First-principles data

BeHg3SeTe3 (Pmm2) by SOGGA => shear modulus (Hill average) 17.54 GPa, Young's modulus (Hill average) 47.02 GPa, Poisson's ratio (Hill average) 0.340, longitudinal speed of sound in a polycrystal 3.087 km/s, transverse speed of sound in a polycrystal 1.519 km/s, elastic Debye temperature 164.7 K
ScBr2I (Cmcm) by r2SCAN meta-GGA => shear modulus (Hill average) 7.28 GPa, Young's modulus (Hill average) 17.94 GPa, Poisson's ratio (Hill average) 0.233, longitudinal speed of sound in a polycrystal 2.276 km/s, transverse speed of sound in a polycrystal 1.343 km/s
Mo2TiCN2 (Cm) by SevenNet-l3i5 (machine-learned potential) => shear modulus (Hill average) 121.5 GPa, Young's modulus (Hill average) 315.6 GPa, Poisson's ratio (Hill average) 0.298, longitudinal speed of sound in a polycrystal 7.475 km/s, transverse speed of sound in a polycrystal 4.007 km/s, elastic Debye temperature 613.7 K
NaBiSeTe (R3m) by GGA-PBEsol => shear modulus (Hill average) 18.96 GPa, Young's modulus (Hill average) 47.80 GPa, elastic constant C11 68.53 GPa, elastic constant C12 20.72 GPa, elastic constant C13 21.14 GPa